Calculated properties

FeN4 [P-1]
functional: r2SCAN meta-GGA
crystal density: 4.99 g/cm³
formation energy with respect to competing phases: 572 meV per atom
E_coh per atom: 4.26 eV per atom
total density of states (TDOS) at EF: 0.08 per eV per atom

KRu2B2 [I4/mmm]
functional: r2SCAN meta-GGA
crystal density: 4.77 g/cm³
E_coh per atom: 5.23 eV per atom
total density of states (TDOS) at EF: 0.396 per eV per atom

Ce2RuN4 [I4/mmm]
functional: r2SCAN meta-GGA
crystal density: 7.56 g/cm³
E_coh per atom: 5.74 eV per atom
total density of states (TDOS) at EF: 0.357 per eV per atom

LuMoC2 [Pnma]
functional: r2SCAN meta-GGA
crystal density: 9.92 g/cm³
formation energy with respect to competing phases: 30 meV per atom
E_coh per atom: 6.70 eV per atom
total density of states (TDOS) at EF: 0.36 per eV per atom

Zr2PCl2 [R-3m]
functional: optB86b-vdW
crystal density: 4.43 g/cm³
formation energy with respect to competing phases: 16 meV per atom
total density of states (TDOS) at EF: 0.28 per eV per atom

Li2Ni6Sn7 [P3m1]
functional: r2SCAN meta-GGA
crystal density: 7.87 g/cm³
E_coh per atom: 3.79 eV per atom
total density of states (TDOS) at EF: 0.388 per eV per atom

Y4MgSi3 [P-31m]
functional: r2SCAN meta-GGA
crystal density: 4.08 g/cm³
E_coh per atom: 4.70 eV per atom
total density of states (TDOS) at EF: 0.27 per eV per atom

Ta4NiH5 [I-4m2]
functional: r2SCAN meta-GGA
crystal density: 13.70 g/cm³
formation energy with respect to competing phases: 84 meV per atom
E_coh per atom: 4.94 eV per atom
total density of states (TDOS) at EF: 0.43 per eV per atom

SrB2C2 [I4/mcm]
functional: r²SCAN+rVV10
crystal density: 3.76 g/cm³
formation energy with respect to competing phases: -49 meV per atom
E_coh per atom: 6.38 eV per atom

Mg2SnO4 [Pbam]
functional: r2SCAN meta-GGA
crystal density: 4.95 g/cm³
formation energy with respect to competing phases: 43 meV per atom
E_coh per atom: 5.05 eV per atom
measured: Mg2SnO4 (Fd-3m): density 4.74 g/cm³

LuMgPd2 [Fm-3m]
functional: r2SCAN meta-GGA
crystal density: 9.45 g/cm³
formation energy with respect to competing phases: 1 meV per atom
E_coh per atom: 4.39 eV per atom
total density of states (TDOS) at EF: 0.46 per eV per atom

Fe2Si [P-3m1]
functional: r2SCAN meta-GGA
crystal density: 7.33 g/cm³
E_coh per atom: 4.87 eV per atom
total density of states (TDOS) at EF: 0.27 per eV per atom
measured: Fe2Si (phase not stated): density 7 g/cm³